Computed values

| compound | symmetry | case | theory | mean distance to the nearest neighbour [Å] | distance between the film's outermost nuclei [Å] | shortest distance between two atoms [Å] |
|---|---|---|---|---|---|---|
| Nb4Rh | R-3m | (10-11)-oriented surface, 11.4 Å film | r2SCAN | 2.642 | 10.11 | 2.489 |